Computed values

PtNiCo2Ca4N4 in Fmmm, #69; r²SCAN; formation enthalpy -0.7 eV atom⁻¹
ordered Ba0.5Sr0.5SbO2Cl in Amm2, #38; r²SCAN+D3(BJ)-ATM; CBM effective mass 0.77 mₑ
Ta2W2Cu in I4/mmm; optB86b-vdW; atomic volume 16 Å^3/atom
LaBrI2 in Cmcm, #63, +3% biaxial strain in the (010) plane, other dimensions held; rVV10; calculated E_gap 2.2 eV
HfZr2Pb3O9 in P3m1, #156; GGA-PBEsol; bulk elastic modulus 133 GPa
Ta3Cu in Pm-3n, on the lattice of Ta3Au; r²SCAN; average nearest-neighbour interatomic distance 2.684 Å; mean Cu-site bond distance (CN = 12) 2.915 Å
Au5Cr in C2/m, #12; rev-vdW-DF2 (remark: not the ground state); net magnetization 0.7 Bohr magnetons per atom
ordered Hg0.5Zn0.5Te in I-42d, #122, at 4.5 GPa; GAM (remark: without LO-TO splitting); highest phonon wavenumber at q = 0 (without LO–TO splitting) 183 cm-1
Al5GaPAs5 in P3m1, #156; MGGAC; calculated E_gap 2.3 eV
CuBaPF in P4/nmm, #129; DFT-LDA (remark: doubtful: it includes the strain energy of another functional's geometry); formation enthalpy -1.9 eV atom⁻¹
AlGaS2Se in Cm, #8, +0.5% biaxial strain in the (100) plane; GGA-PBEsol; ε(0) 9
IrTiLiSi in F-43m, #216; r²SCAN+D3(BJ)-ATM; average ε_∞ 16.48; static refractive index n(0) averaged over directions 4.059; optical anisotropy Δn (n_e − n_o) 0.000
AgNCO in P21/m, #11; r²SCAN; calculated lowest direct band-gap energy E_dir 3.481 eV
Ga2CuAgSe2Te2 in C2, #5; optB88-vdW+U; calculated E_gap 0.4 eV
ordered CdSe0.5Te0.5 in P3m1, #156; r²SCAN+D3(BJ); minimum optical phonon frequency ω_min at the Γ point (imaginary modes negative) 28.73 cm-1
Heusler Ag2LaIn; GGA-PBEsol; formation enthalpy -0.4 eV atom⁻¹
InNaP2Se3S3 in P1, #1; DFT-LDA; hole effective mass m_h* harmonically averaged over directions 1.520 mₑ
Ni2PtMo in I4/mmm, #139; WC; atomic volume 13 Å^3/atom
ordered Ba2Zn0.5Cd0.5 in Cmmm, #65; r²SCAN; lattice parameter a 5.974 Å; cell parameter along the b axis 15.39 Å; unit-cell edge length c 5.974 Å; mass per unit volume 4.397 g/cm^3; average nearest-neighbour interatomic distance 3.569 Å; average bond length from Ba to its 9 closest atoms 3.899 Å
AsB3O6 in C2, #5; DFT-LDA; formation enthalpy -2.4 eV atom⁻¹
VSc3O4Cl4 in Fmm2, #42; rev-vdW-DF2+U; max. atomic spin moment m_s 1.900 μB
TaSrN2 in R-3m, #166; r²SCAN; density of states within about 0.2 eV of the Fermi energy 0.344 states/eV per atom; mean Fermi velocity ⟨v_F⟩ 5.666 10⁵ m/s; free-carrier plasma energy averaged over all directions 5.071 eV; bare in-plane plasma frequency ω_p,ab 5.454 eV; Drude plasma energy ħω_p along the c axis 4.201 eV; bulk resistivity × MFP, directional mean 12.21 10⁻¹⁶ Ω m²
Co3FeMnSc in R3m, #160; MACE-MPA-0 (machine-learned potential); atomic volume 13 Å^3/atom
MgPd2 in Fd-3m; r²SCAN; atomic volume 17 Å^3/atom
RbYSeTe in R3m; DD-RSH-CAM; calculated E_gap 2.5 eV
NbZrCGe in P-3m1, #164; HSE; density of states within about 0.2 eV of the Fermi energy 0.282 states/eV per atom
InCu4Ca in F-43m, #216; vdW-DF-C09; formation enthalpy -0.2 eV atom⁻¹
CdGaAsSe in R3m; GGA-PBEsol (remark: without LO-TO splitting); highest phonon wavenumber at q = 0 (without LO–TO splitting) 245 cm-1
MgKPCl6 in P312, #149, +3.6% biaxial strain in the (10-10) plane; PBEsol0; calculated E_gap 4.8 eV
Sn3Si2Ge in Cm, #8; HSE; atomic volume 27 Å^3/atom
Cu5Co in Cmmm, #65; GGA-PBEsol; minimum optical phonon frequency ω_min at the Γ point (imaginary modes negative) 160.6 cm-1
FrPbF3 in R3c; N12; hole effective mass m_h* harmonically averaged over directions 0.433 mₑ